Task: estimate the PBE result for WNbCSi in No. 160.
Answer: mean atomic volume 13.7 Å³ per atom

Task: estimate the PBEsol result for TaNb2VO10 in Pm.
Answer: lattice parameter a 3.924 Å, unit-cell parameter b 3.772 Å, lattice constant c 12.65 Å, calculated density 5.123 g/cc, mean nearest-neighbor separation 1.827 Å and angle β between the conventional lattice vectors a and c 90.05 °

Task: estimate the LDA result for siderite (FeCO<sub>3</sub>) in No. 167 (+0.8% biaxial strain in the (0001) plane).
Answer: density of electronic states g(E) within roughly 0.2 eV on either side of the Fermi level 1.022 states/eV per atom, spin polarization near E<sub>F</sub> -100 % and largest atomic spin magnetic moment 3.561 Bohr magnetons
Experiment gives unstrained FeCO3 (calcite type, R-3c) an ordered moment of 5 μB (for Fe, neutron diffraction).

Q: What does SevenNet-l3i5 (machine-learned potential) give for ordered Ge<sub>0.5</sub>Si<sub>0.5</sub>O<sub>2</sub> in No. 65 (-2.4% uniaxial strain along [100])?
A: The E<sub>strain</sub> is 7.711 meV atom⁻¹ and the uniaxial stress (tension positive) is -11.99 GPa.